{"compound": "palmierite-type Ba₃Nb₂O₈", "space_group": "R-3m, No. 166", "system": "under uniaxial strain of +4.5% in the [1-100] direction", "method": "r2SCAN", "remark": "doubtful", "distance from barium to the closest atom in its first coordination shell [Å]": 2.555}
{"compound": "BaNi₂As₂", "space_group": "C2/m, No. 12", "system": "(001) plane strained biaxially by +2.4%", "method": "PBEsol", "remark": "doubtful", "distance from barium to the closest atom in its first coordination shell [Å]": 3.423}
{"compound": "BaSrTi2O6", "space_group": "Pm", "method": "PBE", "distance from barium to the closest atom in its first coordination shell [Å]": 2.785, "maximum distance from Ba to its first-shell neighbors [Å]": 3.024}
{"compound": "orthorhombic barium orthosilicate", "space_group": "Pnma, No. 62", "system": "(010) plane strained biaxially by +1.5%", "method": "PBEsol", "remark": "doubtful", "distance from barium to the closest atom in its first coordination shell [Å]": 2.635}
{"compound": "Ba2ZrTiO6", "space_group": "Amm2", "method": "PBE", "remark": "doubtful", "distance from barium to the closest atom in its first coordination shell [Å]": 2.827}
{"compound": "rhombohedral BaTiO3", "space_group": "R3m", "system": "at 12 GPa", "method": "PBE", "remark": "doubtful", "distance from barium to the closest atom in its first coordination shell [Å]": 2.762}
{"compound": "BaSrIrO4", "space_group": "I4mm", "method": "PBEsol", "remark": "doubtful", "distance from barium to the closest atom in its first coordination shell [Å]": 2.508, "maximum distance from Ba to its first-shell neighbors [Å]": 2.832}
{"compound": "Ba₂HfS₄", "space_group": "I4/mmm, No. 139", "system": "(100) plane strained biaxially by -0.75%", "method": "PBE", "remark": "doubtful", "distance from barium to the closest atom in its first coordination shell [Å]": 3.054}